Computed values

With r2SCAN meta-GGA, we obtain for a neutral Sn vacancy (5-fold site) in Sr3Pd4Sn7 (space group P-1) (28-atom cell) a density of states within about 0.4 eV of the Fermi level of 0.424 states/eV per atom. Calculations on the point defect Ti_Al^× in TiNbAl2 (space group #123) (32-atom host supercell, chemical potentials taken from the elemental phases) with DFT (PBEsol) yield a formation energy of 0.7 eV. With r2SCAN meta-GGA, we obtain for the point defect Ge_Sn (site 2 of 2) in SnSi3 (space group #156) (sublattice concentration 1/8) a lattice constant a of 4.009 Å, a lattice constant c of 13.31 Å, a mean distance from the doped site to its 4 nearest neighbours of 2.404 Å and a change in volume per atom of -1.568 %. With SCAN+rVV10, we obtain for YSc2Ag3S6 (space group #157) a hole mass (harmonic mean over directions) of 0.781 m_e and an energy of mixing from YAgS2 and ScAgS2 in the P3m1 structure of 3.187 meV/atom. Calculations on an YAu(100) slab (space group #63) (film thickness 11.1 Å) with r2SCAN+SOC yield a surface energy of 1.3 J/m². With DFT (PBEsol), we obtain for the (100) surface of BaMgAg (space group I4/mmm) (7.1 Å film) a density of states within about 0.2 eV of the Fermi level of 0.698 states/eV per atom. With r2SCAN meta-GGA, we obtain for Ta5NbS8 (space group #6) a formation energy of -1.2 eV per atom. Calculations on the point defect N_O (site 2 of 8) in Ta2NbSbO10 (space group #8) (doped with 10% nitrogen) with SCAN yield a net spin moment of the cell of 1 μB and a largest spin moment on one atom of 0.586 μB.